DFT results

Al(N(CH3)2)2I adsorbed on Al-terminated θ-CuAl2(001) was studied in detailed balance with unit sticking on rev-vdW-DF2 (remark: this method missed its lab check on binding energies), where its desorption rate constant at 200 °C, log10(k/s⁻¹) equals -9.1, its desorption rate constant at 300 °C, log10(k/s⁻¹) equals -4.0 and its desorption rate constant at 400 °C, log10(k/s⁻¹) equals -0.5.
Within r²SCAN+rVV10, lone potassium atom on a free-standing one-layer GaS membrane with one missing S atom in the top face (remark: this method missed its lab check; may not be converged) is found to have a saddle-point energy for passing through, measured from the free-atom limit of 1.55 eV, a relative energy of the pass-through transition state (zero: K atom in its bulk) of 2.47 eV and an energy difference between the penetration transition state and an adatom on the pristine sheet, positive if the transition state is higher of 2.82 eV.
one K atom on free-standing pristine monolayer 1H-MoTe2 (at the transition state for passing through) was studied in r²SCAN+rVV10, where its sheet deformation energy equals 5.18 eV.
an unsupported 8-cation-layer (011) slab cleaved from ferroelectric o-Hf0.5Zr0.5O2 (Pca21) (polar axis c, Hf and Zr in alternate planes, at -3% biaxial strain, with 1 × (OH⁻ added on the positive face and H⁺ added on the negative face) per 35 Å² cell) was studied in r²SCAN+rVV10 (remark: not checked against measurements), where its average M–O_3c bond length on the negative polar face equals 2.13 Å, its average Bader charge of 3-fold cation-coordinated oxygen at the negatively polarized surface equals -1.32 e, its average M–OH distance for OH bridging 2 metal centers on the P− side equals 2.24 Å and its mean q_Bader of OH bound to 2 cations (P− surface) equals -0.72 e.
N on O's site next to W on In's site in InGaZnO4 (space group P2/m) (with its cations ordered, in its lowest form at each charge) was studied in DD-r²SCAN (remark: the supercell may bias an open shell's anisotropy; not checked against measurements), where its biaxial strain coefficient of the formation energy ((001) plane, tensile strain positive) in charge state +1, Fermi energy at the valence-band maximum equals 137 meV/% and its strain derivative of the defect formation energy under uniaxial tension along [100], charge state +1, Fermi level at the VBM equals 47 meV/%.
the aqueous Si(OH)3-OSi(OH)3 + OH⁻ reaction (Si–O cleavage, SiO2 cluster model) (no further explicit waters, etchant at 1 mol/L, associative path) was studied in r²SCAN-D4/SMD//B3LYP-D4 (remark: this method missed its lab check; with so few waters the separated reactants lie too high, so the etchant seems too reactive), where its G(reactant complex) − G(separated reactants) at 25 °C equals -75.9 kJ mol⁻¹, its ΔG at 25 °C from the separated reactants to the first transition state (Si–O bond formation with hydrogen transfer) equals -38.3 kJ mol⁻¹, its ΔG(INT) vs. separated reactants (adduct, 25 °C) equals -56.7 kJ mol⁻¹, its ΔG of TS2 vs. separated reactants (Si–O cleavage, 25 °C) equals -35.5 kJ mol⁻¹ and its Gibbs free energy of the product complex relative to the separated reactants at 25 °C equals -65.7 kJ mol⁻¹.
An O atom (bonded to 2 In and 1 Ga; 2.65 Å from the defect) at interstitial H (charge -1; as H on metal; nearest metals Zn at 1.6 Å, In at 2.1 Å, Ga at 2.7 Å, Zn at 2.8 Å and In at 3.2 Å) in amorphous In-Ga-Zn oxide (In:Ga:Zn = 2:1:1) was studied in r²SCAN (remark: not checked against measurements; a learned potential made the glass; usually not the lowest form at this charge; without the cell's charged background, about 0.2 eV higher per unit of positive charge; with the core hole its sign may differ), where its ΔEB(O 1s, initial state) with respect to the pristine-film O average equals -0.40 eV and its O 1s binding energy shift without final-state effects, relative to the same atom in the absence of the defect equals 0.02 eV.
Within harmonic transition-state theory on optB88-vdW//rev-vdW-DF2, the reaction MoN(PF3)2* → Mo(PF3)2* + N* on Mo/N-terminated β-Mo2N(001) (remark: the same calculation in rev-vdW-DF2 missed its lab check on barriers) is found to have a log10 of the forward rate constant in s⁻¹ at 200 °C of 7.7, a log10 of the forward rate constant in s⁻¹ at 300 °C of 8.6, a log10 of the forward rate constant in s⁻¹ at 400 °C of 9.2 and a 300 °C reverse rate constant per site at unit coverages, log10(k/s⁻¹) of 6.0.
HF-mediated Si–N bond cleavage in the SiH(OH)2-NHSiH3 cluster model of SiN_x in water (3 additional explicit waters, etchant concentration 1 mol/L, associative mechanism, alternative to the lowest-energy path located) was studied in LC-ωPBE-D3(BJ)/SMD//B3LYP-D4 (remark: this method missed its lab check; ωB97M-V's Si-N barriers are far below those from measured etch rates), where its largest free energy barrier at 25 °C measured from the reactants or any preceding minimum equals 62.4 kJ mol⁻¹.
HF-mediated Si–N bond scission in the SiCN model cluster Si(NH2)3-N(CH3)SiH3 in water (associative pathway, 3 additional explicit waters, etchant concentration 1 mol/L) was studied in ωB97M-V/C-PCM//B3LYP-D4 (remark: this method missed its lab check), where its relative Gibbs energy of TS4 (Si-N bond breaking, 25 °C, separated reactants set to zero) equals -1.4 kJ mol⁻¹ and its Gibbs free energy of the product complex relative to the separated reactants at 25 °C equals -74.8 kJ mol⁻¹.
Within RPA on r²SCAN's orbitals, an extra Al atom in OSG (SiCOH) in which one quarter of the bridges are CH2 (q = +1, mean over supercells) (remark: not checked against measurements; the glass is a bond-switching model; an electronic state is unsure; from 1 of 3 cells) is found to have a ΔEm relative to r2SCAN for migration 10 Å from the lowest site of 0.14 eV.
Within transition-state theory on optB88-vdW//r²SCAN+rVV10, the reaction SiMe2(NMe2)2 → C6H17N2Si* + H* (by C-H scission; SiMe2(NMe2)2 = bis(dimethylamino)dimethylsilane) on bare (0001) face of cobalt (supercell area 0.84 nm², p_gas = 10 Pa) (remark: r2SCAN+rVV10 missed its lab check on sticking probabilities; assumes that the H is carried off; crowded by its periodic images) is found to have a log10 of the net rate per site in s⁻¹ at 150 °C, ignoring competing reactions of 3.4, a log10 of the net rate per site in s⁻¹ at 250 °C, ignoring competing reactions of 2.0, a log10 of the net rate per site in s⁻¹ at 350 °C, ignoring competing reactions of 1.1 and a log10 of the net rate per site in s⁻¹ at 450 °C, ignoring competing reactions of 0.4.